Calculated properties

Fe3OF5 (Cmmm); r2SCAN+U; volume: 11.8 Å³/atom
CeSnOS2 (P4/nmm), 119Sn Mössbauer spectrum; r2SCAN; isomer shift against CaSnO3 or SnO2 (Sn): 3.01 mm/s
Ca3AlP3 (Cmce); r2SCAN; formation energy: -1.25 eV/atom
La4Bi3N2 (C2/m); r2SCAN+rVV10; mean Bader basin volume (La): 24.9 Å³; mean Bader basin volume (Bi): 46.6 Å³; mean Bader basin volume (N): 16.7 Å³
MgMnSn (Pnma); r2SCAN; volume: 21.3 Å³/atom
Nb3PdC (Cmcm); r2SCAN; states at the Fermi level: 0.75 per eV per atom
Rb2MnSnO4 (I-4); HSE06; calculated least direct gap: 2.29 eV; calculated band gap with spin-orbit coupling: 2.29 eV
TiMn3Ga2C2 (P3m1); r2SCAN; elastic constant (C11): 292 GPa; elastic constant (C12): 86.3 GPa; elastic constant (C13): 97.8 GPa; elastic constant (C33): 295 GPa; elastic constant (C44): 106 GPa; elastic constant (C14): -5.5 GPa
C24H20Cd2Cl2N12O2 (P-1); r2SCAN+rVV10; nearest neighbours (O–H): 0.96 Å; nearest neighbours (C–H): 1.08 Å; nearest neighbours (N–N): 1.15 Å; nearest neighbours (C–N): 1.33 Å; nearest neighbours (Cd–N): 2.26 Å; nearest neighbours (H–Cl): 2.29 Å
Zr10BSb6 (P-31m); r2SCAN; shear modulus: 62.8 GPa; Young's modulus: 161 GPa; Poisson ratio: 0.28; density: 7.63 g/cm³; hydrostatic bulk modulus: 121 GPa; universal anisotropy index: 0.54
Cu4BiP10 (R3m); r2SCAN; shear modulus: 52.3 GPa; Young's modulus: 131 GPa; Poisson ratio: 0.25; density: 4.66 g/cm³; hydrostatic bulk modulus: 86.3 GPa; universal anisotropy index: 0.72
TaFeCo (Imma); r2SCAN; field gradient Vzz (Ta): -2.80 ×10²¹ V/m²; field gradient's asymmetry (Ta): 0.53; quadrupole coupling size (Ta): 214 MHz; highest NQR line (Ta): 44.6 MHz; field gradient Vzz (Fe): -3.48 ×10²¹ V/m²; field gradient's asymmetry (Fe): 0.58
C12H12Br2N2Zn (P-1); r2SCAN; r2SCAN gap without the coupling: 3.75 eV
Ni14CuAl (Amm2); r2SCAN; resistivity times mean free path along worst axis: 10.2 ×10⁻¹⁶ Ω m²; spin polarisation of current: 54 %
Cr2S3 (P-31c); r2SCAN; effective density of valence states at 300 K: 2.1e+20 per cm³; distance to the next valence band of its spin: 0.00 eV; distance to the valence top of the other spin: 0.05 eV
Ra2ThO4 (Pbam); r2SCAN+SOC; r2SCAN gap with the coupling: 3.08 eV
Pd3GaSb (P21/m); r2SCAN; resistivity times mean free path along worst axis: 25.3 ×10⁻¹⁶ Ω m²
K2AcBiS4 (P2/m); r2SCAN; r2SCAN gap without the coupling: 2.34 eV
Li4HoSc3Se8 (R-3m); r2SCAN; electron effective mass: 0.67 m_e
AgAu2SiTe4 (I-42m); r2SCAN+rVV10; absorption of a small sphere in water (400 to 700 nm): 10 μm²/μm³; absorption of a small sphere in water (700 to 1350 nm): 10 μm²/μm³
SrCa2SiO (P4/mmm); r2SCAN; mean Bader charge (Sr): 1.33 e; mean Bader charge (Ca): 1.37 e; mean Bader charge (Si): -2.52 e; mean Bader charge (O): -1.55 e
Ti4In5Al2 (P2/m); r2SCAN; resistivity times mean free path along worst axis: 130 ×10⁻¹⁶ Ω m²
C30H36N2O2 (P-1); HSE06; calculated least direct gap: 3.44 eV; calculated band gap with spin-orbit coupling: 3.31 eV
Tl3Sm3HfS8 (R-3m); HSE06 (remark: 4f levels left out); calculated least direct gap: 1.67 eV; calculated band gap with spin-orbit coupling: 1.64 eV; calculated least direct gap with spin-orbit coupling: 1.64 eV